Simulation summary

1. N on O's site with added H near the interface of amorphous HfO2 on amorphous InGaZn4O7, 6.7 Å into the amorphous InGaZn4O7 from interface 1: HSE (remark: one site in one model; a metastable level; the glass itself may hold the carrier; the passivant doesn't stay bonded at the defect; includes a wider rearrangement of the stack; its depth differs with its charge; this method missed its lab check) trap energy ET − EV for the +3/+2 transition, with respect to the a-InGaZn4O7 valence band 1.50 eV, trap energy ET − EV for the +2/+1 transition, with respect to the a-InGaZn4O7 valence band 2.07 eV
2. V_O + 2 H near the a-Al2O3/a-InGaZn4O7 interface, a-Al2O3 side of interface 2, d = 0.4 Å: HSE (remark: one site in one model; one charge is only metastable; the passivant doesn't stay bonded at the defect; a nearby site is lower; a lower state of another sort isn't counted; includes a wider rearrangement of the stack; an unsure charge correction; this method missed its lab check) trap energy ET − EV for the +4/+2 transition, with respect to the a-InGaZn4O7 valence band 2.73 eV